[r²SCAN+SOC] antifluorite potassium hexabromoiridate(IV), (111) slab, 5.9 Å thick film: computed band gap = 0.0 eV
[r2SCAN] YInO3 (P63cm): lattice constant a = 6.288 Å, lattice constant c = 12.27 Å [experimental value: a = 6.26, c = 12.249 Å (hexagonal YMnO3 type)]
[HSE06] FrNaH2 (P4/nmm), (100) slab, 13.5 Å thick film: distance between the film's outermost nuclei = 11.53 Å, shortest distance between two atoms = 2.206 Å
[PBEsol] Pb3SSe2 (P21/m), neutral selenium-site vacancy (site 2 of 2), 24 atoms per supercell, pure elements as reference: formation energy = 2.2 eV
[PBEsol+DMFT] monoclinic aluminum niobate, hafnium-on-aluminum substitution, x_Hf = 25%: largest lasting moment of a d shell in the paramagnet = 0.762 μB, largest instantaneous moment of a d shell = 1.510 μB
[LDA] Ru2Co3, thin film exposing the (001) face, ~13 Å thick ({110} of the parent cubic lattice): density of states within about 0.2 eV of the Fermi level = 1.521 states/eV per atom, spin polarisation near the Fermi level = -16.54 %, largest spin moment on one atom = 1.242 μB
[LDA] MgCu2GeO4 (I-4): volume = 11 Å³/atom
[PBEsol+D3(BJ)] CsAuTe (Pmma), (001) slab, 14.5 Å thick film: electron affinity = 1.8 eV
[PET-OMat-S+D3(BJ) (machine-learned potential)] Rb4SSe (P4/mmm): volume = 40 Å³/atom
[r2SCAN] anti-ThCr2Si2-type La2BiO2, aluminum-on-bismuth substitution, 1-in-5 replacement: density of states within about 0.4 eV of the Fermi level = 0.292 states/eV per atom
[r2SCAN] Ba2Pt5Ga4 (Fmmm), Cd substituting for Ga, 1 in 12: substitution energy = 0.8 eV
[PET-OMAD-S (machine-learned potential)] MgAg5Ga6 (C2/m): volume = 17 Å³/atom
[PBEsol] Au2Cu13 (P-1), silver-on-gold substitution, 1-in-4 replacement: density of states within about 0.4 eV of the Fermi level = 0.297 states/eV per atom
[EAM (force field)] W5MoAlNi (Pmm2): bulk modulus = 273 GPa
[r2SCAN] TiTa (P4/nmm), (001) slab, 6.4 Å thick film: density of states within about 0.2 eV of the Fermi level = 1.066 states/eV per atom
[PBEsol] Ca4Pd2Au (R-3m), (0001) slab, 8.1 Å thick film: surface energy = 0.5 J/m2
[HSE12s] CsCl2 (I4/mmm): computed band gap = 4.2 eV
[r2SCAN] MgZr2Pt, thin film exposing the (110) face, ca. 12 Å thick, outermost magnesium exchanged for cadmium: work function = 4.0 eV
[r²SCAN+D3(BJ)] Zr4S7Se (Cm), 2D slab, 2-layer slab: electron affinity = 5.3 eV
[PBEsol] Nb3Al2C (P4132), Cd substituting for Nb, 1 in 12: computed gap between filled and empty levels = 0.000 eV
[PET-OMat-S (machine-learned potential)] KLi2LuSb2 (C2/m): shear modulus (Hill average) = 18.25 GPa, Young's modulus (Hill average) = 43.99 GPa, Poisson's ratio (Hill average) = 0.205, longitudinal speed of sound in a polycrystal = 3.192 km/s, transverse speed of sound in a polycrystal = 1.945 km/s, elastic Debye temperature = 213.1 K
[r²SCANh] Zn3HgSe2Te2 (Cm) (remark: doubtful: it includes the strain energy of another functional's geometry): energy of mixing from Hg2SeTe and Zn2SeTe in the I-42m structure = 9.106 meV/atom
[PBEsol] Ba2Ta2O7 (Cmcm), neutral barium-site vacancy (6-fold site), 44 atoms per supercell, pure elements as reference: formation energy = 10.3 eV
[r2SCAN] MgZn2 (C2/c), (001) slab, 7.2 Å thick film: work function = 3.9 eV
[PBEsol] Fr6H2Br3F (Cm): electron effective mass = 0.40 m_e
[LDA] LaTiAlGe2 (I-4m2), (100) slab, 6.1 Å thick film: work function = 4.1 eV
[HSE06] RuZn2Si, (10-10) film, about 10 Å thick (on the ordered crystal's own axes) (remark: doubtful): density of states within about 0.2 eV of the Fermi level = 0.343 states/eV per atom
[rVV10] americium antimonide (AmSb) (R-3m), lanthanum-on-americium substitution, 1-in-14 replacement: density of states within about 0.4 eV of the Fermi level = 2.079 states/eV per atom, spin polarisation near the Fermi level = 6.45 %, net spin moment of the cell = 6.238 μB, largest spin moment on one atom = 6.238 μB
[PET-MAD-S 1.6+D3(BJ) (machine-learned potential)] RaGa2Br6 (R3), 2D slab, 1 layer thick: formation energy = -1.5 eV/atom
[vdW-DF-cx] SrVCoP2 (I-4m2), (100) slab, 7.6 Å thick film: work function = 3.9 eV
[PBEsol] Ag5Cu (P-3m1), (10-10) slab, 12.3 Å thick film: density of states within about 0.2 eV of the Fermi level = 0.293 states/eV per atom
[LDA] In2CrAlO6 (R3): hole mass (harmonic mean over directions) = 3.258 m_e, shear modulus (Hill average) = 97.27 GPa, Young's modulus (Hill average) = 251.1 GPa, elastic constant C11 = 379.5 GPa, elastic constant C12 = 174.9 GPa, elastic constant C13 = 129.0 GPa